CdZnSeTe in R3m, neutral Se vacancy, 28-atom cell, from the pure elements by DFT-PBEsol → formation enthalpy 2.64 eV
Al₃GaIn₃As₇ in #44, neutral vacant arsenic site (Va_As) (site 3 of 7), pure-element reservoirs, 28-atom supercell by DFT-HSE06 (remark: doubtful: it includes the strain energy of another functional's geometry) → formation enthalpy 3.30 eV
Ni₆AuPd₅Co₂ in #5 by PET-OMat-S (machine-learned potential) → heat of formation 0.04 eV/atom
Ba2Ag in P31m, neutral Ba vacancy (4-fold site), 27-atom cell by DFT (LDA) → DOS within ~0.4 eV of EF 1.020 states/eV per atom
Cd₂RbCsSb₂ in #164, substitutional germanium impurity at the antimony site (Ge_Sb), site fraction 1/8 by r2SCAN+D3(BJ) (remark: doubtful: the moment doesn't fit the electron count, so bands are partly filled on this k-mesh) → total magnetization of the cell 0.556 μB, highest spin moment of any atom 0.186 μB
Cs₄Ag₂PBi in #38 by DFT-HSE06 → calculated widest gap in the density of states around EF 1.534 eV, calculated HOMO-LUMO energy gap ΔEHL 1.534 eV
BaGdAuSe3 in Cmcm, neutral Se vacancy (next to 2 Au, 2 Ba and 2 Gd), 36-atom cell by DFT-HSE06 (remark: doubtful: the step to a band edge, which was taken from another method's bands, may not hold here) → calculated widest gap in the density of states around EF 2.183 eV, calculated HOMO-LUMO energy gap ΔEHL 2.183 eV
Ba5Ga2Al3Sn in P-6m2, neutral Sn vacancy, 44-atom cell by v2-sregTM (remark: doubtful) → DOS within ~0.4 eV of EF 0.416 states/eV per atom